Computed values

- Ca2ZrSnS6 in P21/c, no. 14, (010) surface plane, 7.0 Å thick layer: PBEsol surface energy per unit area 0.59 J/m^2
- Ta2Fe3Ga in P63/mmc, no. 194, (10-10) surface plane, 4.2 Å thick layer: HSE06 (remark: doubtful: it includes the strain energy of another functional's geometry) surface energy per unit area 2.53 J/m^2
- PbO2 in C2/m, no. 12, (001) surface plane, 8.4 Å thick layer: TM (remark: doubtful: it includes the strain energy of another functional's geometry) surface energy per unit area 0.85 J/m^2
- Pu in Fddd, no. 70, (110) surface plane, 10.3 Å thick layer: r²SCAN+SOC (remark: doubtful: it includes the strain energy of another functional's geometry) surface energy per unit area 1.67 J/m^2
- Co2PtTe6 in P-31m, (11-20) surface, 10.0 Å film: HSE03 (remark: doubtful: it includes the strain energy of another functional's geometry) surface energy per unit area 0.79 J/m^2
- ZrRuAl in P-62m, no. 189, (10-10) surface plane, 21.0 Å thick layer: HSE06 (remark: doubtful: it includes the strain energy of another functional's geometry) surface energy per unit area 1.86 J/m^2
- ordered Mg0.25Cd0.75S0.5Te0.5 in Cm, no. 8, (010) surface plane, 8.7 Å thick layer: r²SCAN surface energy per unit area 0.35 J/m^2
- Ir2Co in C2/m, no. 12, (100) surface plane, 14.0 Å thick layer: r²SCAN+rVV10 (remark: doubtful: it includes the strain energy of another functional's geometry) surface energy per unit area 3.42 J/m^2